First-principles data

r2SCAN meta-GGA predicts that Zr3MnO [#221] (-1% uniaxial strain along [110]) has a density of 6.523 g/cm³, a mean distance to the nearest neighbour of 2.399 Å, a shortest distance from O to its first shell of neighbours of 2.217 Å, a longest distance from O to its first shell of neighbours of 2.232 Å and a mean transverse strain of 0.326 %.